We ran r2SCAN on Fe6Al3VSi2 [Cmmm, No. 65] (+1.6% uniaxial strain along [001]) and found that its softest optical mode frequency at q = 0 (negative if unstable) is 196.8 1/cm.